Computed values

## reaction CoCp(CO)2* + H* → Co(CO)2* + CpH* on Al/Co-terminated CoAl(110)
harmonic transition-state theory on RPBE//rev-vdW-DF2 results
remark: only an estimate, as no saddle converged
log10 k_b (s⁻¹ per site, unit coverages) at 300 °C: 6.5

## dissociation of an isolated SnH3I molecule into SnH2I and H⁻ upon capture of a free electron
ωB97M-V//ωB97X-D3(BJ) results
remark: not checked against measurements
thermodynamic energy threshold E_thr at 0 K: 2.32 eV

## gas-phase dissociation Ru(EtCp)Me(CO)2⁻ → Ru(EtCp)(CO)2 + CH3⁻
ωB97M-V//ωB97X-D3(BJ) results
remark: not checked against measurements
0 K dissociation energy: 2.34 eV

## reaction cyclo[C(C)CCHCHCH]* → cyclo[CCCHCHCH]* + C* on Al/Ni-terminated NiAl(110)
harmonic transition-state theory on rev-vdW-DF2 results
remark: this method missed its lab check on barriers
log10(k_f/s⁻¹) at 200 °C: 3.4
log10(k_f/s⁻¹) at 300 °C: 5.1
log10(k_f/s⁻¹) at 400 °C: 6.3
log10 k_b (s⁻¹ per site, unit coverages) at 300 °C: 6.4